Simulation summary

## PbO, 2D form
GGA-PBEsol results
electron affinity χ: 2.5 eV

## CaHgCl4, 2D form
PBE+D3(BJ) results
electron affinity χ: 5.0 eV

## TiSSe, 2D form, cell parameters taken from ZrSSe
HSE results
remark: doubtful
electron affinity χ: 5.0 eV

## SnPtS2Se2, 2D form, isotropic in-plane strain of +2.4%
RPBE results
remark: doubtful
electron affinity χ: 4.8 eV

## CrFeBr6, sheet
GGA-PBEsol results
electron affinity χ: 5.9 eV

## Y2Te3, sheet
vdW-DF-cx results
electron affinity χ: 4.7 eV

## ZrS2, 2D form
GGA-PBE results
electron affinity χ: 5.3 eV

## WSSe, 2D form
PBE0@PBE results
remark: doubtful
electron affinity χ: 3.5 eV

## Cr2IBr5, sheet, +1% biaxial strain in its plane
GGA-PBE results
remark: doubtful
electron affinity χ: 4.5 eV

## CuTe2Cl, sheet, +3.6% biaxial strain in its plane
GGA-PBE results
electron affinity χ: 4.3 eV

## Al2SeS, sheet, +1% biaxial strain in its plane
revPBE results
remark: doubtful
electron affinity χ: 3.9 eV

## GaS, 2D form
DFT-LDA results
electron affinity χ: 3.7 eV